Formula; System; Functional; Remark; Oxygen-17 quadrupolar coupling C_Q [MHz]; Electric-field-gradient (EFG) asymmetry η
a-InGaZnO (In:Ga:Zn = 2:3:1); "O atom (bonded to 2 In and 1 Ga; 3.10 Å from the defect) at interstitial H (charge +1; as a hydroxyl; nearest metals Ga at 2.4 Å, Ga at 2.5 Å, Ga at 2.9 Å, Ga at 2.9 Å and In at 3.4 Å)"; DFT (r2SCAN); "such values missed their lab check; a learned potential made the glass"; 4.47; 0.63